DFT results

formula; system; theory; remark; harmonic frequency ω [cm^-1]
α-cristobalite SiO2(101) with 4.9 single silanols per nm²; "band of the bend of OH bonded to Hf and Si (the lower in wavenumber of 2 such; one mode per cell) at the reacting site before the step Hf-O-H* + SiH(NMe2)3 → Hf-O-SiH(NMe2)2* + HNMe2 (earlier: HfCl4 binds at O-H and loses Cl as HCl, then H2O replaces the grafted group's Cl with OH, releasing HCl (three times)), 1.6 nm² cell"; r2SCAN+rVV10; "such values missed their lab check in r2SCAN+rVV10; less sure, as it couples to atoms that were held"; 521
ferroelectric orthorhombic hafnium oxide; Ta-on-Hf substitution paired with a H interstitial defect, charge -2, C1 symmetry, local vibrational mode: the highest of 3; RPBE at r2SCAN's lattice; -; 1891